First-principles data

Task: estimate the r2SCAN+rVV10 result for orthorhombic antipolar ZrO2 (space group No. 61, Pbca) containing gadolinium on 12.5% of its cation sites and charge-balancing oxygen vacancies on 3.12% of its O sites (in-plane cell vectors of the polar phase's (001) plane scaled by 0% biaxial strain, own orientation of lowest energy, one special quasi-random Zr28Gd4O62 cell).
Answer: mean Bader charge of Gd 2.21 e, mean Bader charge of Zr 2.68 e and mean Bader charge of O -1.35 e

Task: estimate the r2SCAN+rVV10 result for orthorhombic antipolar Hf0.5Zr0.5O2 (space group No. 61, Pbca) containing gadolinium on 12.5% of its cation sites and charge-balancing oxygen vacancies on 3.12% of its O sites (in-plane cell vectors of the polar phase's (111) plane scaled by +2% biaxial strain, own orientation of lowest energy, one special quasi-random Hf14Zr14Gd4O62 cell).
Answer: mean Bader charge of Gd 2.21 e, mean Bader charge of Hf 2.73 e, mean Bader charge of Zr 2.68 e and mean Bader charge of O -1.36 e